Calculated properties

Crystal & Symmetry & Case & Method & Remark & Result \\
\hline
aluminum & Fm$\bar{3}$m, #225 & self-supporting film (orientation (111), thickness 1.15 nm), 5 atomic layers thick, [10$\bar{1}$] transport direction, T = 300 K & PBEsol on rescaled r2SCAN geometries & not checked against measurements & ballistic conductance per unit width G/W 20.5 G₀/nm; conductance per unit cross-section in the ballistic limit 1.37 ×10¹⁵ S/m²; ballistic conductance per unit area normalised by its bulk value 0.943; conductivity normalised by its bulk value at the same constant τ 0.792 \\
hcp Ru(0001) / 6 atomic planes of Ta-terminated anti-CdI2-type Ta2N(0001) / hcp Ru(0001) junction & - & layers named in order from the bottom, domain matching 9:7:9 in surface cells, strain within 0.2%, close-packed rows offset in azimuth by 19° then 19° relative to the preceding layer & PBEsol + Landauer transport & the same calculation in r2SCAN missed its lab check on sharp joins of pure metals; an idealized interface & RA product 1.38 fΩ m²; mean electron reflection probability 70.0 %; Landauer–Büttiker conductance per unit area 0.5061 ×10¹⁵ S/m² \\
a-In-Zn-O (cation ratio In:Zn = 1:5) & - & In atom (bonded to 5 O; 3.55 Å from the defect) at interstitial H (charge -1; as H on metal; nearest metals Zn at 1.6 Å, Zn at 1.7 Å, Zn at 2.7 Å, Zn at 2.7 Å and Zn at 2.8 Å) & HSE06 on r2SCAN geometries & such values missed their lab check, which had only other elements; a learned potential made the glass; usually not the lowest form at this charge & ¹¹⁵In quadrupole coupling C_Q (eQV_zz/h) 210 MHz \\
tetragonal (P42/nmc) Hf0.5Zr0.5O2 with Al on 6.25% of the cation sites and compensating vacancies on 1.56% of the O sites & - & clamped to the polar phase's (001) plane at -1% biaxial strain, in its own lowest orientation, one quasi-random Hf15Zr15Al2O63 cell & DFT (r2SCAN) & the same calculation in r2SCAN+rVV10 missed its lab check; the tetragonal cell is distorted, and is tetragonal only on average; functionals disagree widely & tr(ε^S)/3 (static, relative) 35.0; static relative permittivity perpendicular to the film plane, strain held fixed, 4-fold axis lying in the plane 44.9; lowest principal static κ at fixed strain 18.4; intermediate principal value of the clamped static dielectric tensor 41.3; highest principal static k value at fixed strain 45.2 \\
gaseous Al(iBu)2 & - & name: diisobutylaluminium & ωB97M-V//ωB97X-D3(BJ) & - & Al 3p character of the added electron's orbital in the geometry-optimised anion 39 %; Al 3s character of the added electron's orbital in the geometry-optimised anion 31 %; C 2p character of the added electron's orbital in the geometry-optimised anion 12 %; H 1s character of the added electron's orbital in the geometry-optimised anion 6 %; C 2s character of the added electron's orbital in the geometry-optimised anion 4 %; fraction of the relaxed anion's excess-electron orbital outside the occupied free-atom shells 8 % \\
Ti(OiPr)4 adsorbed on bare AlN(10-10) & - & coverage 0.59 per nm², intact & r2SCAN+rVV10 & not checked against measurements & E$_{slab}$+ads − E$_{slab}$ − E$_{ads}$,free -5.54 eV \\
CoSi2 & Fm-3m & fluorite-type structure, in tension along [221], other stresses relaxed & RPBE & the same calculation in r2SCAN missed its lab check; the structure may change to another form before the highest stress; the functionals may not fail in the same way & ideal strength in tension (first peak of the true stress vs. strain curve) 27.5 GPa \\
a free-standing (01-11) film of 2 cation layers cut from hexagonal (P-3m1) La2O3 & - & indexed on a 3.9 × 3.9 × 6.1 Å cell, bare & HSE06 on r2SCAN+rVV10 geometries & not checked against measurements; the k-mesh can miss a band edge & ionization energy averaged over both surfaces 5.59 eV; mean electron affinity of the two faces 1.22 eV; calculated energy band gap (counting any surface states) 4.38 eV \\
gaseous TiCpCl2 & - & name: dichloro(cyclopentadienyl)titanium & ωB97M-V//ωB97X-D3(BJ) & - & change in cation energy upon geometry optimization from the neutral structure -0.13 eV; energy change of the anion on relaxation from the neutral geometry -0.33 eV \\
clean (111) facet of Cu & - & (cyclopentadienyl)tris(dimethylamido)hafnium adsorbed on a full inhibitor layer of pyrrole (bound by pyrrole → C4H4N* + ½ H2; 4.0 per nm²), 10 Pa gas pressure, 1.48 nm² cell & transition-state theory on r2SCAN+rVV10 & not checked against measurements; with estimated vibrations & log10 θ$_{mol}$,eq (fractional, non-reactive) at 250 °C -7.3 \\
amorphous InGaZnO4 with 6.9 OH per nm² & - & reaction O-H* + O-MoF5* → (O)2MoF4* + HF (later ligand exchange; following O-H* + MoF6 → O-MoF5* + HF; the grafted Mo is bonded to one O and one OH of the surface), 1.16 nm² cell & r2SCAN+rVV10 & one patch of a glass that a learned potential made & ΔZPE‡ -0.13 eV; ZPE(separated products) − ZPE(initial state) -0.12 eV \\
ThCr2Si2-type YIr$_2$Si$_2$ & - & r²SCAN geometry & r2SCAN + spin-orbit coupling & - & Sharvin conductance per unit area through the (001) plane 0.534 ×10¹⁵ S/m²; Sharvin conductance per unit area through the (100) plane 0.381 ×10¹⁵ S/m²; Sharvin conductance per unit area through the (110) plane 0.362 ×10¹⁵ S/m²; Sharvin conductance per unit area through the (101) plane 0.410 ×10¹⁵ S/m²; Sharvin conductance per unit area through the (111) plane 0.389 ×10¹⁵ S/m² \\
first transition state for Ga–O bond cleavage in GaF$_2$(H$_2$O)-OGa(OH)$_2$(H$_2$O) (Ga$_2$O$_3$ cluster model) by H$_3$PO$_4$ in water & - & 3 further explicit waters, etchant at 1 mol/L, a path on which the metal first binds the new group; at this point: Ga-O forms & B3LYP-D4/C-PCM & - & Ga–O distance to the leaving group 1.944 Å; unsigned wavenumber of the imaginary mode 60 cm-1; gallium–oxygen separation along the forming bond 2.879 Å; angle between the forming bond and the leaving-group bond 77 deg \\
Sr$_2$TiO$_4$:Ca (Ruddlesden-Popper structure, 2 Ca in place of Sr per 4 f.u.) & - & lowest arrangement found, stress-free, space group Cmm2, the ideal Ruddlesden-Popper cell's axes a ≤ b & DFT-LDA & the same calculation in PBEsol on the r2SCAN+rVV10 structure missed its lab check; its symmetry isn't settled & electronic contribution to the permittivity along a 5.14; b-axis optical permittivity 5.16; clamped-ion dielectric constant in the c direction 4.85 \\
gaseous WF5(NHtBu)⁺ & - & doublet, cation of: (tert-butylamido)pentafluorotungsten & ωB97X-D3(BJ) & the ion is at best metastable & smallest tungsten–fluorine internuclear separation (central atom to ligand) 1.802 Å; maximum centre-to-ligand W–F distance 1.816 Å; W–N distance 2.156 Å; smallest F–W–F bond angle 89 deg; maximum F–W–F valence angle 169 deg; smallest ∠(F–W–N) 82 deg \\
a-Al$_2$O$_3$ with an OH site density of 7.2 sites/nm² & - & bis(tert-butylimido)bis(dimethylamido)molybdenum adsorbed on a full inhibitor layer of aniline (bound by aniline + OH* → C6H6N* + H2O; 4.5 per nm²), simulation cell cross-section 1.11 nm² & transition-state theory on rev-vdW-DF2//r2SCAN+rVV10 & not checked against measurements; crowded by its periodic images; one patch of a glass that a learned potential made; the slab has a lower form; with estimated vibrations & log10 of the molecular desorption rate constant in s⁻¹ at 150 °C 12.4 \\